* amorphous InGaZnO4 (cooled at 3 K/ps), Zn atom (bonded to 4 O; 3.47 Å from the defect) at interstitial H (charge +1; as a hydroxyl; nearest metals Zn at 2.4 Å, Zn at 2.4 Å, In at 2.6 Å, Zn at 2.7 Å and In at 2.9 Å): r2SCAN (remark: not checked against measurements; a learned potential made the glass; without the cell's charged background, about 0.2 eV higher per unit of positive charge; with the core hole its sign may differ) initial-state Zn 1s binding-energy shift (relative to its element's mean in the defect-free film) 0.15 eV, initial-state Zn 1s binding-energy shift (relative to the same atom without the defect) 0.19 eV